Simulation summary

Crystal & Symmetry & System & Theory & Remark & ²⁹Si a$_{iso}$ [MHz] & ²⁹Si dipolar hyperfine coupling T (A∥ = a$_{iso}$ + 2T) [MHz] \\
\hline
diamond cubic Si & Fd$\bar{3}$m & defect pair of the chromium interstitial and substitutional indium, charge +1, spin 2, about Cs symmetry, nucleus: Si with 4 Si at 2.33 to 2.41 Å and 1 Cr at 2.56 Å, 2.56 Å from the atom with the most spin & r2SCAN on HSE06 geometries & the isotropic part lacks core polarization & 8.06 & 0.84 \\
4H-CSi & - & defect pair of a vanadium dopant on a silicon site and a carbon-on-silicon antisite, 4H polytype, charge -1, spin 1, on the quasi-cubic site of Si and the quasi-cubic site of Si, about C1 symmetry, nucleus: Si with 4 C at 1.88 to 1.92 Å, 3.03 Å from the atom with the most spin & r2SCAN on HSE06 geometries & the isotropic part lacks core polarization & -18.2 & -0.77 \\
α-quartz O$_{2}$Si & P3$_{2}$21 & defect pair of the sodium interstitial and a nitrogen dopant on an oxygen site, charge +1, spin 1/2, about C1 symmetry, nucleus: Si with 3 O at 1.60 to 1.61 Å and 1 N at 1.73 Å, 1.73 Å from the atom with the most spin & PBEsol on HSE06 geometries & the isotropic part lacks core polarization & 32.4 & -0.56 \\